Simulation summary

TaAlB(100) (Cmcm, No. 63) (4.9 Å thick film) was studied in DFT-HSE06 (remark: doubtful: it includes the strain energy of another functional's geometry), where its surface energy equals 3.03 J/m².
The (11-20) surface of Ba2Zn2SiSn (P-6m2) (9.0 Å film) was studied in DFT-r2SCAN, where its surface energy equals 0.71 J/m².
ScRu2Bi(110) (Fm-3m, No. 225) (9.1 Å thick film) was studied in HSE12s+SOC (remark: doubtful: it includes the strain energy of another functional's geometry), where its surface energy equals 1.72 J/m².
Within r²SCAN+SOC, GaAl2As3(100) (Pmn2_1, No. 31) (10.0 Å thick film) (remark: doubtful: it includes the strain energy of another functional's geometry) is found to have a surface energy of 0.82 J/m².
YScAu2Ge2(11-20) (P3m1, No. 156) (6.5 Å thick film) was studied in PET-MAD-S 1.6 (machine-learned potential), where its surface energy equals 1.37 J/m².
Within HISS, the (10-10) surface of Y2PtTe (R-3m) (10.6 Å film) (remark: doubtful: it includes the strain energy of another functional's geometry) is found to have a surface energy of 1.09 J/m².
Within DFT-r2SCAN, Rb2Li2PbO4(010) (C2/m, No. 12) (6.9 Å thick film) is found to have a surface energy of 0.91 J/m².
Within r²SCAN+rVV10, PdNiGe(10-10) (P-62m, No. 189) (21.5 Å thick film) (remark: doubtful: it includes the strain energy of another functional's geometry) is found to have a surface energy of 1.92 J/m².
SrTiIr(100) (P4/nmm, No. 129) (6.4 Å thick film) was studied in DFT (LDA) (remark: doubtful: it includes the strain energy of another functional's geometry), where its surface energy equals 1.53 J/m².
Within r²SCAN+SOC, the (100) surface of ScPt2Si2 (P4/nmm) (9.7 Å film) (remark: doubtful: it includes the strain energy of another functional's geometry) is found to have a surface energy of 1.64 J/m².
Within PET-OMAD-S (machine-learned potential), SrRhSn(100) (P4/nmm, No. 129) (13.4 Å thick film) is found to have a surface energy of 0.73 J/m².
YNiF5(110) (C2/c, No. 15) (10.1 Å thick film) was studied in DFT-HSE06 (remark: not the ground state), where its surface energy equals 0.82 J/m².